DFT results

K2LuTlI6 in #146 by DFT (r2SCAN) -> lowest zone-centre optic mode frequency (negative when imaginary) 28.97 cm⁻¹, average electronic part of the relative permittivity 3.513, orientationally averaged refractive index in the long-wavelength limit 1.874, birefringence (ne − no) 0.003
HfZrS3Te in Cm by rVV10 -> lowest zone-centre optic mode frequency (negative when imaginary) 59.26 cm⁻¹